Calculated properties

Formula, Symmetry, Case, Functional, Remark, Result
Zr₄CN₃(011̄8) slab, R3̄m, -, the study of adsorption in HSE06 (starting from r2SCAN's structures), -, E_ads(O) from HSE06 -0.708 eV
In₂Te₂Se, Cc, -, DD-RSH-CAM with spin-orbit coupling, -, calculated E_gap 1.8 eV
BaSnF6, R-3, (11-20) surface, "HSE06, as a correction to r2SCAN+rVV10", -, "HSE06-calculated ionization energy (IE) 11.11 eV; E_vac − E_CBM (HSE06, most stable face) 3.24 eV"
thorium disilicide(105) slab, I4₁/amd, -, r2SCAN, -, E_surf 0.9 J m⁻²
Nb2WSe2S4, Cm, -, r2SCAN+D4, -, max. atomic moment 0.09 Bohr magnetons; magnetization 0.03 T; Fermi-level spin polarization magnitude 23 %
barium zirconium titanium oxide Ba₄ZrTi₃O₁₂, I4mm, -, r2SCAN, -, enthalpy of formation -3.4 eV/atom
Sn₈Cd₄Be₃PdP₁₆, I4̄, -, HSE06, -, calculated E_gap 0.0 eV
lanthanum copper iron oxide La₇Cu₁₆FeO₃₂, C2, -, HSE06, the magnetic order is undecided, max. atomic moment 4.06 Bohr magnetons; magnetization 0.05 T; energetic preference for ferromagnetism over the lowest-lying alternative ordering -18 meV per magnetic atom
forsterite (magnesium orthosilicate), Pnma, -, r2SCANh, -, net magnetization 0.0 μB/atom
L12 Ni₃Co(221) slab, -, -, r2SCAN, -, E_surf 2.4 J m⁻²
cobalt manganese germanide Co₂MnGe, Fm3̄m, (110)-oriented surface, RPBE, -, vacuum work function 4.4 eV
cadmium zinc oxide Cd₃ZnO₄, Pmn2₁, -, r2SCAN, -, enthalpy of formation -1.3 eV/atom
LaMgRu intermetallic, Cmce, -, r2SCAN, -, bulk modulus 53 GPa
Ho₂Rh₃In intermetallic, P3̄m1, -, r2SCAN, -, crystal density 11.40 g/cm^3; formation energy with respect to competing phases 18 meV per atom; density of states at the Fermi energy 0.31 per eV per atom
LaSbS₃, P2₁/c, -, r2SCAN, -, crystal density 4.35 g/cm^3; formation energy with respect to competing phases 28 meV per atom; cohesion energy 4.45 eV/atom
zirconium germanide Zr₃Ge, P4₂/n, (211)-oriented surface, r2SCAN+rVV10, -, E_surf 2.1 J m⁻²